| Formula | Space group | System | Functional | Remark | Result |
|---|---|---|---|---|---|
| vapor-phase protolysis SiH3N(CH3)2 + CH3CH2OH -> SiH2(N(CH3)2)(OCH2CH3) + H2 | - | - | ωB97X-D3(BJ) | - | length of the reacting Si–H bond in the first reactant 1.49 Å; Mayer bond order in reactant 1 of the Si–H bond involved in the reaction 0.95; Hirshfeld partial charge on the Si atom of the first reactant 0.34 e; length of the reacting H–O bond in the second reactant 0.96 Å; H–O Mayer bond order in the second reactant (reacting bond) 0.98 |
| Re substituting for Ru in amorphous Ru80P20 | - | mean over sites | r²SCAN | a learned potential made the glass | Bader charge of Re 0.41 e; Bader volume of Re 14.6 Å³; magnetic moment of Re 0 μB; first-neighbour distance of the Re atom 2.46 Å |
| hafnium carbide | Fm-3m | Cl at a vacancy trap on the C sublattice | RPBE on rescaled r2SCAN geometries | not checked against measurements | log₁₀ c_v for 50% Cl trapping at 100 °C (c_v in vacancies per host atom) -63.9; log₁₀ c_v for 50% Cl trapping at 400 °C (c_v in vacancies per host atom) -34.8; log₁₀ c_v for 50% Cl trapping at 800 °C (c_v in vacancies per host atom) -21.3 |
| TS geometry for migration of atomic oxygen into the RuAl(100) surface terminated by Al | - | the most weakly bound atom of an adsorbed layer of 5.6 O atoms/nm² (4 per cell), with the others left on the surface, between its most stable site on the surface and that up to 2.15 Å deep | rev-vdW-DF2 | the saddle leads to a state with another adatom moved | z(O) − z(top atoms of clean surface) -0.32 Å; distance from the oxygen atom to its nearest aluminum neighbor 1.78 Å; distance from the oxygen atom to its nearest ruthenium neighbor 1.95 Å; distance d_O–O to the nearest neighbouring O of the overlayer 2.36 Å; Bader charge on O -1.37 e |
| metathesis reaction InH(CH3)2 + SiH4 → InH2(CH3) + SiH3CH3 in the gas phase | - | - | PW6B95-D3(BJ)//ωB97X-D3(BJ) | not checked against measurements | enthalpy of reaction at 298 K -19.9 kJ mol⁻¹ |
| hydroxylated α-Al2O3 (0001) facet with bridge-bonded OH at a surface concentration of 15.3/nm² | - | C atom (in C5H5Ni; bonded to H, 2 C and Ni; one of 5 alike) of the adsorbed product of the step O-H* + NiCp2 → O-Ni(C5H5)* + CpH, coverage 0.73 per nm² | r2SCAN on r2SCAN+rVV10 geometries | the product may have lower forms | ground-state partial charge on C from Bader analysis -0.15 e; final-state Bader charge of C, including the core-hole charge -1.25 e; Bader electrons gained by the adsorbate upon core-hole creation (overestimates the charge transfer) 0.20; CLS_max − CLS_min for C 1s over like atoms (initial state) 0.17 eV |
| β-Si3N4(0001) with 6.0 NH2 and 6.0 NH per nm² | - | C atom (in C8H20N3W; bonded to N and 3 C; one of 2 alike) of the adsorbed product of the step N-W(NtBu)2(NMe2)* + NH3 → N-W(NtBu)2(NH2)* + HNMe2 (earlier: W(NtBu)2(NMe2)2 binds at N-H and loses NMe2 as HNMe2), coverage 0.67 per nm² | HSE06 ΔSCF on r2SCAN+rVV10 geometries | not checked against measurements; the product may have lower forms | core-level C 1s binding-energy shift (relative to C bonded to N and 3 C in gaseous W(NtBu)2(NMe2)2) -0.84 eV |
| Cl atom loss from gaseous LaCl2(NiPr2) to form LaCl(NiPr2) | - | - | B2GP-PLYP-D3(BJ)//ωB97X-D3(BJ) | not checked against measurements | BDE at 0 K 5.37 eV |